Calculated properties

rMS-RPBEl gives Ag2Sb2SeS5 (Cm) (at 3 GPa) an average DOS within approximately ±0.2 eV of the Fermi level of 0.495 states/eV per atom.